First-principles data

When dilute-limit S incorporation in Hf₄Zr₃N₈ (C2/m, #12) is calculated with r2SCAN, the heat of solution of S on N's site is 0.08 eV, the heat of solution of S on N's site at saturation is 2.18 eV and the change of volume by one atom of S on N's site is 8.5 Å³.